First-principles data

r2SCAN+rVV10 predicts that a (100) slab of FeNb₂ in I4/mmm, No. 139 (slab thickness = 4.7 Å) (remark: doubtful: it includes the strain energy of another functional's geometry) has a surface energy of 2.74 J m-2.